First-principles data

Sb3Al2AsN2P2 (Cm), on the lattice of In3Al2AsN2P2 by HSE06 hybrid DFT → calculated band-gap energy 0.00 eV
Ag3Al (Pm-3m) by HSE06 hybrid DFT → calculated band-gap energy 0.00 eV